RbH (P63/mmc)
functional: r2SCAN
remark: without LO-TO splitting
highest optical phonon frequency at Γ: 573 cm-1

3R-RhAgO2
functional: r2SCAN
atomic volume: 12.8 Å^3/atom

WLi4O5 (I4/m)
functional: PBEsol, harmonic
PBEsol frequency of the lowest zone-center optical mode (imaginary given as negative): -179 cm-1
highest Γ-point phonon frequency without LO-TO splitting (PBEsol): 774 cm-1
lowest phonon frequency at cell-doubling q-points (PBEsol, negative if imaginary): -130 cm-1
GGA-PBEsol frequency of the leading phonon instability (negative, 0 if absent): -179 cm-1
maximum lattice vibrational frequency at the PBEsol level: 849 cm-1

BiPbCsS3 (P3m1)
functional: r2SCAN+rVV10
min. optical phonon freq. (Γ point): 35 cm-1
highest phonon frequency at Γ with the non-analytical term correction: 260 cm-1
average frequency of the IR-active modes: 61 cm-1